Ba₃Y₂Ir₂O₁₂ (Pn-3m); r2SCAN meta-GGA (remark: the magnetic order is undecided); largest atomic moment 1.11 μB; magnetisation 0.00 T